Calculated properties

tetragonal LaAgOS (P4/nmm) | PBE0 | theoretical direct gap Eg,dir 3.116 eV